* LaTaGe (space group P4/nmm, No. 129), Si-for-Ge substitution, 1 in 8: r2SCAN DOS within ~0.4 eV of EF 0.688 states/eV per atom
* CdGa5Al5O16 (space group Cm, No. 8), neutral missing O atom (site 8 of 12), 27-atom cell: HSE06 computed largest gap near EF 3.593 eV, computed E_LUMO − E_HOMO 3.593 eV
* Ti8In (space group I4/mmm, No. 139), (0 0 1) face, 5.9 Å film: HSE06 DOS within ~0.2 eV of EF 0.547 states/eV per atom
* Hf2Ge (space group I4/mcm, No. 140), Mg-for-Ge substitution, 1 in 8: r2SCAN substitution energy 3.2 eV
* Mg14MnGa (space group P-6m2), neutral Mn-on-Mg antisite (next to 12 Mg), 48-atom cell: r2SCAN+rVV10 DOS within ~0.4 eV of EF 0.403 states/eV per atom, spin polarisation of the electronic states near the Fermi level -21.69 %, total spin moment ms of the cell 16.17 μB, maximum site-projected spin moment 4.394 μB
* HfS2 (space group R-3m), sheet, 2 layers: rVV10 orientationally averaged effective hole mass (harmonic average) 0.265 m₀
* Ga3BN2As2 (space group P1): MS-PBEl computed energy band gap 0.0 eV
* double perovskite lanthanum zinc titanate, Hf-for-La substitution, 1 in 8: HSE06 lattice parameter along the a axis 5.511 Å, b 5.639 Å, unit cell dimension c 9.596 Å, average distance from the dopant site to its 8 nearest neighbors 2.348 Å, change in average atomic volume -0.809 %
* CaIrGaSn (space group Cmc2_1, No. 36), (1 1 0) face, 11.8 Å film: r2SCAN+SOC (remark: doubtful) DOS within ~0.2 eV of EF 0.421 states/eV per atom
* monoclinic Ba2CoSi2O7, N-for-O substitution (site 2 of 4), 1 in 28: r2SCAN+rVV10 total spin moment ms of the cell 13 μB, maximum site-projected spin moment 2.738 μB
* La2MnRh3Sb4 (space group C222, No. 21), Co-for-Rh substitution (5-fold site), 1 in 9: r2SCAN DOS within ~0.4 eV of EF 0.459 states/eV per atom, spin polarisation of the electronic states near the Fermi level -1.98 %, total spin moment ms of the cell 11.79 μB, maximum site-projected spin moment 4.075 μB
* Sc2PtPd (space group Fm-3m, No. 225), (1 1 0) face, 6.9 Å film: r2SCAN surface formation energy 1.3 J m-2
* MgZn2-type CaCd2, Na-for-Ca substitution, 1 in 12: r2SCAN substitution energy 0.7 eV
* ZnO (space group F-43m), Pb substituting for Zn, 12.5% Pb: LDA computed largest gap near EF 0.615 eV, computed E_LUMO − E_HOMO 0.615 eV; vs observed: undoped ZnO (zinc blende, F-43m): band gap 3.27 eV
* NiPt (space group I41/amd): HSE06 net spin moment 0.7 Bohr magnetons per atom; vs observed: NiPt (disordered, Fm-3m): saturation moment per atom 0.25 μB (disordered, vibrating sample magnetometer)
* ordered In0.4Ga0.6P0.8As0.2 (space group Cm, No. 8), (0 1 0) face, 4.0 Å film: PBEsol ionization energy 5.4 eV